First-principles data

Compound, Space group, Case, Theory, Remark, Result
WSi2, No. 139, Nb in an interstitial position, PBEsol on r²SCAN geometries, not checked against measurements; may not be converged with the cell's size; it pushes an atom of W off its site, solution energy of Nb relative to bulk Nb 7.72 eV
a-In-Ga-O (cation ratio In:Ga = 1:1), -, "In atom (bonded to 6 O at 2.11 to 2.44 Å), defect-free, quenched sample 7", LAK on r²SCAN geometries, "such values missed their lab check, which had only other elements; a learned potential made the glass", quadrupole coupling constant C_Q of ¹¹⁵In 210 MHz
N2O on EtCp-precovered Ir(111) (1.9 EtCp/nm²), -, 1.61 nm² cell, rev-vdW-DF2, -, "shortest N-Ir distance (adsorbate N, surface Ir) 2.01 Å; shortest O-Ir distance (adsorbate O, surface Ir) 2.06 Å; internal N-N bond length of the adsorbate 1.22 Å; d(N–O) in the adsorbate 1.37 Å"
gaseous Te(tBu), -, name: (tert-butyl)tellurium, binary-encounter-Bethe (BEB) theory on G0W0 levels//ωB97X-D3(BJ), this method missed its lab check, maximum total EI cross section 17.7 Å²